Simulation summary

Compound; Space group; Case; Theory; Volume [Å^3/atom]
Ag2CdHfS2Te2; Fmm2; -; vdW-DF3-opt2; 28.4
Nb2BC; Amm2; -; WC; 10.7
ZrTiSnSe6; P3m1; uniaxial strain ∥ [0001]: +0.5%; HSE06+D3; 25.1
Be3ZnSe4; P-43m; under an applied pressure of 8 GPa; DFT (PBEsol); 16.7
CdZnS2; R3m; -; SG4; 21.9
Pb2SeTe; Pmm2; -; optB88-vdW; 32.8
ZrRuIr6; P4/mmm; -; r2SCAN meta-GGA; 14.8
SrCaPI; R3m; -; HSE12s; 32.3
MgBiS2Br; C2/m; -; r2SCAN meta-GGA; 24.1
YZrIn4; F-43m; -; DFT (PBEsol); 22.9
MgRuO4F; C2/m; -; HSE06 hybrid DFT; 15.6
TaNbSi3C5; P3m1; at 3 GPa; DFT (PBEsol); 11.6